Calculated properties

formula & space group & case & method & remark & result \\
\hline
beta-Ga2O3 & C2/m & P on O's site, on the O site with 3 Ga neighbours at a mean 1.91 Å, net spin 1 μB at charge 0 and 0 μB at charge -1 & HISS & one charge is never the lowest (negative U); the host also self-traps holes; from an extrapolated curve; such barriers missed their lab check, and real ones can be far lower & classical capture barrier from the configuration-coordinate curves (hole capture at charge -1) 1.51 eV \\
4H-SiC & - & P-H pair (P$_{C}$–H$_{i}$), at the h site of C, total magnetic moment 0 μ_B for q = +2 and 1 μ_B for q = +1, metastable configuration for q = +2 & HSE06 & one charge is never the lowest (negative U); the pair isn't bound at some charges; one vibration describes it poorly; from an extrapolated curve; such barriers missed their lab check, and real ones can be far lower & classical capture barrier from the configuration-coordinate curves (electron capture at charge +2) 0.01 eV; Marcus capture barrier (electron capture at charge +2) 0.00 eV; Marcus capture barrier (hole capture at charge +1) 0.00 eV \\
beta-Si$_3$N$_4$ & - & O-O pair (O$_{i}$–O$_{i}$), total magnetization (μB): 1 for q = -1, 0 for q = -2 & DD-r2SCAN & from an extrapolated curve; such barriers missed their lab check, and real ones can be far lower & classical capture barrier from the configuration-coordinate curves (hole capture at charge -2) 0.58 eV \\
anatase TiO$_2$ & - & Bi dopant on a Ti site, total magnetization (μB): 0 for q = +1, 1 for q = 0 & HSE06 & one charge is never the lowest (negative U); such barriers missed their lab check, and real ones can be far lower & classical capture barrier from the configuration-coordinate curves (electron capture at charge +1) 0.02 eV; Marcus capture barrier (electron capture at charge +1) 0.02 eV \\